With PBEsol on rescaled r²SCAN geometries, we obtain for brittle cleavage along a (001) sheet of Ta solutes occupying Mo lattice sites in MoSi2 in #139 (C11b structure, 2.44 Ta per nm² or 1 per 4 primitive cells of the plane, neutral cell, cut between atomic planes 1.33 Å apart, with Si outermost on both sides) (remark: not checked against measurements) a change in work of separation per Ta solute atom vs. the undoped crystal, without surface relaxation of -0.07 eV, a σ_max of the rigid traction–separation curve (estimated at the r²SCAN peak position) of 35.3 GPa and a relative change in peak traction compared with the pure crystal, estimated at the r2SCAN peak opening of -1.5 %.